| compound | space group | system | method | remark | result |
|---|---|---|---|---|---|
| molybdenum monocarbide (MoC) | P-6m2 | vacancy-mediated migration of aluminum, at a Mo lattice site with a paired Mo vacancy, rich limits bounded by the pure elements or by spontaneously forming vacancies, no competing compounds included | PBEsol on r2SCAN geometries | the same calculation in r2SCAN missed its lab check; diffusion in real samples may be far faster | diffusion activation energy at the equilibrium vacancy concentration under Mo-rich conditions 8.64 eV; diffusion activation energy at the equilibrium vacancy concentration under C-rich conditions 8.19 eV |
| TiC | Fm-3m | Pt migration by the vacancy mechanism, on C's site, paired with a vacancy of C, rich limits set by the pure elements or spontaneous vacancies, ignoring other compounds | DFT (r2SCAN) | this method missed its lab check; diffusion in real samples may be far faster | diffusion activation energy at the equilibrium vacancy concentration under Ti-rich conditions 2.59 eV; diffusion activation energy at the equilibrium vacancy concentration under C-rich conditions 3.39 eV |
| Re | P63/mmc | W migration by the vacancy mechanism, on Re's site, paired with a vacancy of Re | PBEsol on r2SCAN geometries | the same calculation in r2SCAN missed its lab check on differences between solutes | activation energy for diffusion including vacancy formation, thermal equilibrium vacancies 5.16 eV; Ea for diffusion at constant cv 1.67 eV |
| titanium mononitride (TiN) | Fm-3m | vacancy-mediated migration of cobalt, at a Ti lattice site with a paired Ti vacancy, rich limits bounded by the pure elements or by spontaneously forming vacancies, no competing compounds included | optB86b-vdW on r2SCAN geometries | the same calculation in r2SCAN missed its lab check; diffusion in real samples may be far faster | diffusion activation energy at the equilibrium vacancy concentration under Ti-rich conditions 5.53 eV; diffusion activation energy at the equilibrium vacancy concentration under N-rich conditions 3.01 eV |
| nickel monoaluminide (NiAl) | Pm-3m | vacancy-mediated migration of tantalum, at an Al lattice site with a paired Al vacancy, rich limits bounded by the pure elements or by spontaneously forming vacancies, no competing compounds included | PBEsol on r2SCAN geometries | the same calculation in r2SCAN missed its lab check; an upper bound; diffusion in real samples may be far faster | diffusion activation energy at the equilibrium vacancy concentration under Ni-rich conditions 2.64 eV; diffusion activation energy at the equilibrium vacancy concentration under Al-rich conditions 3.76 eV |
| ruthenium monoaluminide (RuAl) | Pm-3m | vacancy-mediated migration of tin, at an Al lattice site with a paired Al vacancy, rich limits bounded by the pure elements or by spontaneously forming vacancies, no competing compounds included | RPBE on r2SCAN geometries | the same calculation in r2SCAN missed its lab check; a structure wasn't relaxed in its final electronic state; the vacancy wasn't relaxed in its final electronic state; diffusion in real samples may be far faster | diffusion activation energy at the equilibrium vacancy concentration under Ru-rich conditions 5.01 eV; diffusion activation energy at the equilibrium vacancy concentration under Al-rich conditions 6.27 eV |
| TaTiN2 | I4_1/amd | vacancy-mediated migration of aluminum, ordered alloy, substitutional on the N site, paired with a N vacancy | DFT (r2SCAN) | this method missed its lab check; diffusion in real samples may be far faster | activation energy of diffusion with equilibrium vacancies, referenced to N2 3.02 eV |
| tantalum disilicide (TaSi2) | P6_222 | vacancy-mediated migration of gold, at a Si lattice site with a paired Si vacancy, rich limits bounded by the pure elements or by spontaneously forming vacancies, no competing compounds included | DFT (r2SCAN) | this method missed its lab check; diffusion in real samples may be far faster | diffusion activation energy at the equilibrium vacancy concentration under Ta-rich conditions 2.15 eV; diffusion activation energy at the equilibrium vacancy concentration under Si-rich conditions 2.84 eV |
| ruthenium metal (Ru) | P6_3/mmc | vacancy-mediated migration of silicon, Ru-site substitutional–vacancy pair, vacancy also on the Ru site | optB86b-vdW on r2SCAN geometries | the same calculation in r2SCAN missed its lab check on differences between solutes | activation energy for diffusion including vacancy formation, thermal equilibrium vacancies 4.34 eV; Ea for diffusion at constant cv 1.41 eV |
| AlTiN2 | I4_1/amd | vacancy-mediated migration of cobalt, ordered alloy, substitutional on the N site, paired with a N vacancy | RPBE on r2SCAN geometries | the same calculation in r2SCAN missed its lab check; a lower path may be missing; diffusion in real samples may be far faster | activation energy of diffusion with equilibrium vacancies, referenced to N2 5.23 eV |
| molybdenum mononitride (MoN) | Pnma | vacancy-mediated migration of nickel, replacing molybdenum, paired with a molybdenum vacancy, axes b < c < a, rich limits from the pure elements or spontaneous vacancy formation, competing compounds not considered | DFT (r2SCAN) | this method missed its lab check; the perfect host can distort, which makes this less sure; diffusion in real samples may be far faster | diffusion activation energy at the equilibrium vacancy concentration under Mo-rich conditions 3.16 eV; diffusion activation energy at the equilibrium vacancy concentration under N-rich conditions 2.13 eV |
| V2N | P-31m | Cu migration by the vacancy mechanism, on V's site, paired with a vacancy of V, rich limits set by the pure elements or spontaneous vacancies, ignoring other compounds | PBEsol on r2SCAN geometries | the same calculation in r2SCAN missed its lab check; diffusion in real samples may be far faster | diffusion activation energy at the equilibrium vacancy concentration under V-rich conditions 5.51 eV; diffusion activation energy at the equilibrium vacancy concentration under N-rich conditions 3.83 eV |